Simulation summary

Crystal, Symmetry, Case, Theory, Remark, "Em (H_i, 3D, MLIP) [eV]"
SrY2O4, Pnma, "ion: H, by: interstitial, directions: 3", a learned potential (on structures that it relaxed and DFT didn't), here with no correction for the supercell's size, 0.882
Nd2MgSnO6, P21/c, "ion: H, by: interstitial, directions: 3", a learned potential (on structures that it relaxed and DFT didn't), -, 0.60